Calculated properties

With PBE+D3(BJ), we obtain for ScB₅N₆ (Amm2) a CBM effective mass of 0.69 m0.
Calculations on MgZn₆O₇ (R3m) (biaxially strained by +2% in the (0001) plane) with DFT (PBEsol) yield a lattice strain Δd/d0 of the (0001) planes of -1.660 %.
Calculations on La₃Ti₂N₃O₄ (I4̄m2) (under an applied pressure of 12 GPa) with DFT (PBEsol) yield an a-axis length of 3.830 Å, a unit cell dimension c of 20.11 Å, a density ρ of 6.962 g cm⁻³, an average nearest-neighbor distance of 2.090 Å, a shortest N–neighbor distance in the first coordination shell of 1.890 Å and a maximum first-shell bond length around nitrogen of 1.919 Å.
Calculations on Cs2LiGaH4F2 (C2/m) (+1% uniaxial strain along [001]) with HSE06@PBE yield a calculated minimum vertical band gap of 3.592 eV.
Calculations on Ga2BAsSb2 (P3m1) with DFT (PBEsol) yield a density ρ of 5.642 g cm⁻³, an average nearest-neighbor distance of 2.354 Å, an a-axis length of 4.001 Å, a unit cell dimension c of 9.950 Å and an average of the 4 shortest interatomic distances from the B site of 2.329 Å.
Calculations on a sheet of BiSb3Se6 with DFT (PBE) yield a valence band maximum below the vacuum level of 5.59 eV.
Calculations on ScGaO3 (Cm) with DFT-LDA yield a calculated energy gap of 2.90 eV.
With DFT (PBE), we obtain for MgCd3Se4 (Amm2) (-1.5% uniaxial strain along [100]) a hole eff. mass (directional harmonic avg.) of 0.230 m0, a strain energy of 0.917 meV/atom and an axial stress under uniaxial loading (tensile positive) of -0.655 GPa.
Calculations on vacancy-ordered double perovskite Cs₂PbCl₆ with PBE+D3(BJ) (remark: doubtful) yield a hole eff. mass (directional harmonic avg.) of 2.111 m0.
Calculations on Ta₂MoN₃ (P6̄) with MS2 yield a calculated energy gap of 0.00 eV.
Calculations on Ag₃AsSe₃ (R3c) with HSE06@PBE yield a calculated minimum vertical band gap of 1.953 eV.
With PET-OMAD-S (machine-learned potential), we obtain for Ga₃AsSb₂ (Imm2) (uniaxially strained by -0.8% along [100]) (remark: without LO-TO splitting) a highest-frequency Γ mode without LO–TO splitting of 246 cm-1.